Calculated properties

Task: estimate the r2SCAN result for Ni3Si (space group I4/mmm).
Answer: imaginary part of the dielectric constant due to interband transitions at 3 eV 8.8 and imaginary part of the dielectric constant due to interband transitions at 5 eV 8.5